Simulation summary

We ran PBEsol on random substitution of tungsten by silicon in tungsten silicide WSi$_{2}$ [No. 139] (W-site fraction 10%, overall site fraction 3.2/100) and found that its closest W···W contact is 3.08 Å, its smallest separation between any tungsten atom and its nearest silicon neighbour is 2.53 Å and its closest Si···Si contact is 2.35 Å.